Calculated properties

With r²SCAN+rVV10 on rev-vdW-DF2 geometries, we obtain for an ordered monolayer of the carboxylic acid C3H6O2 (R-COOH → RCOO* + ½ H2, R = ethyl) on bare Ir(111) surface (packing density 3.93 molecules/nm², 1 per supercell) (remark: not checked against measurements) a work function of the uncoated surface of 5.64 eV.
With rev-vdW-DF2, we obtain for an ordered monolayer of the carboxylic acid C9H18O2 (R-COOH → RCOO* + ½ H2, R = octyl) on clean (001) surface of tetragonal, β-Mo2N-structured W2N (packing density 3.64 molecules/nm², 2 per supercell) (remark: not checked against measurements) a work function of the uncoated surface of 4.23 eV.
Calculations on an ordered monolayer of the sulfonic acid C4H10O3S (R-SO3H → RSO3* + ½ H2, R = butyl) on bare Pt(111) surface (packing density 3.75 molecules/nm², 1 per supercell) with optB88-vdW on rev-vdW-DF2 geometries (remark: not checked against measurements; noisy by about 0.05 eV) yield a work function of the uncoated surface of 6.00 eV.
Calculations on an ordered monolayer of the thiol C6H6S (R-SH → RS* + ½ H2, R = phenyl) on bare Rh(111) surface (packing density 4.02 molecules/nm², 2 per supercell) with BEEF-vdW on rev-vdW-DF2 geometries (remark: not checked against measurements) yield a work function of the uncoated surface of 5.36 eV.
With optB88-vdW on rev-vdW-DF2 geometries, we obtain for an ordered monolayer of the amine C18H39N (R-NH2 → RNH2*, R = octadecyl) on bare Al(111) surface (packing density 4.84 molecules/nm², 1 per supercell) (remark: not checked against measurements; noisy by about 0.05 eV) a work function of the uncoated surface of 4.26 eV.
With optB88-vdW on rev-vdW-DF2 geometries, we obtain for an ordered monolayer of the amine C4H11N (R-NH2 → RNH2*, R = butyl) on uncoated NiAl(110) substrate (packing density 3.46 molecules/nm², 2 per supercell) (remark: not checked against measurements; noisy by about 0.05 eV) a work function of the uncoated surface of 4.89 eV.
Calculations on an ordered monolayer of the carboxylic acid C7H6O2 (R-COOH → RCOO* + ½ H2, R = phenyl) on bare Ta(110) surface (packing density 4.35 molecules/nm², 2 per supercell) with rev-vdW-DF2 (remark: not checked against measurements) yield a work function of the uncoated surface of 5.01 eV.
With optB88-vdW on rev-vdW-DF2 geometries, we obtain for an ordered monolayer of the phosphonic acid C4H11O3P (R-PO(OH)2 → RPO3H* + ½ H2, R = butyl) on clean θ-TaN(0001) (Ta-terminated) (packing density 4.48 molecules/nm², 1 per supercell) (remark: not checked against measurements; noisy by about 0.05 eV) a work function of the uncoated surface of 5.27 eV.
With optB88-vdW on rev-vdW-DF2 geometries, we obtain for an ordered monolayer of the phosphonic acid C7H9O3P (R-PO(OH)2 → RPO3H* + ½ H2, R = benzyl) on bare Co(0001) surface (packing density 4.76 molecules/nm², 2 per supercell) (remark: not checked against measurements; noisy by about 0.05 eV) a work function of the uncoated surface of 5.23 eV.
With r²SCAN+rVV10 on rev-vdW-DF2 geometries, we obtain for an ordered monolayer of the thiol C11H22S (R-SH → RS* + ½ H2, R = undec-10-enyl) on bare Cu(100) surface (packing density 5.26 molecules/nm², 2 per supercell) (remark: not checked against measurements) a work function of the uncoated surface of 4.66 eV.
Calculations on an ordered monolayer of the thiol C12H23F3S (R-SH → RS* + ½ H2, R = 12,12,12-trifluorododecyl) on bare Ag(111) surface (packing density 4.63 molecules/nm², 1 per supercell) with optB88-vdW on rev-vdW-DF2 geometries (remark: not checked against measurements; noisy by about 0.05 eV) yield a work function of the uncoated surface of 4.80 eV.
Calculations on an ordered monolayer of the carboxylic acid C9H18O2 (R-COOH → RCOO* + ½ H2, R = octyl) on bare β-Mo2N(001) (5.54 molecules per nm², 1 per cell) with optB88-vdW on rev-vdW-DF2 geometries (remark: not checked against measurements; r2SCAN+rVV10's magnetism here may be an artefact; noisy by about 0.05 eV) yield a work function of the uncoated surface of 4.15 eV.